DFT results

[PBEsol] MnNiSe3 (R-3, no. 148) (remark: not the ground state): net magnetic moment = 0.40 μB per atom
[r²SCAN] PtNi6Zn2 (C2/m, no. 12), (100) surface plane, 15.1 Å film: net magnetic moment = 0.38 μB per atom
[HSE06] MnFeCu4Ga6 (I4/mmm, no. 139): net magnetic moment = 0.42 μB per atom
[r²SCAN] VTaO4 (P21/c), (010) surface, 4.7 Å film: net magnetic moment = 0.33 μB per atom
[rVV10] chromium thiochloride (P3m1, no. 156): net magnetic moment = 1.00 μB per atom
[r²SCAN] IrCo2NiGa4 (R-3m, no. 166), (11-20) surface plane, 4.1 Å film: net magnetic moment = 0.40 μB per atom
[PBEsol] VCr2Fe6 (Immm, no. 71) (remark: doubtful): net magnetic moment = 1.15 μB per atom
[PBEsol] Cs2NiCl5 (I4mm, no. 107), (100) surface plane, 10.8 Å film: net magnetic moment = 0.12 μB per atom
[SCAN+rVV10] TaFe (Pm-3m, no. 221), (110) surface plane, 10.7 Å film: net magnetic moment = 0.40 μB per atom
[PBEsol] Co5Ga4Al (P4/mmm, no. 123), (101) surface plane, 11.1 Å film: net magnetic moment = 0.17 μB per atom
[MVS] CaCoNiGe2 (I-4m2, no. 119): net magnetic moment = 0.27 μB per atom
[vdW-DF] Co3Ni2O8 (C2/m, no. 12): net magnetic moment = 0.38 μB per atom